Calculated properties

When the (100) surface plane of MgAg8Sn2 (C2/m) (14.6 Å film) is calculated with HSEsol (remark: doubtful: it includes the strain energy of another functional's geometry), the surface energy is 0.84 J/m2.